DFT results

## amorphous InGaZnO4 (cooled at 3 K/ps), O atom (bonded to 1 In and 2 Ga; 3.20 Å from the defect) at an O vacancy (charge +2; the missing O was bonded to 3 In; nearest metals In at 1.9 Å, In at 2.3 Å, In at 2.3 Å, Ga at 3.0 Å and Ga at 3.5 Å)
r²SCAN results
remark: not checked against measurements; a learned potential made the glass; without the cell's charged background, about 0.2 eV higher per unit of positive charge; with the core hole its sign may differ
initial-state oxygen 1s core-electron binding energy minus its mean value in the film without defects: 0.19 eV
defect-induced initial-state shift in the O 1s binding energy of the same atom: 0.39 eV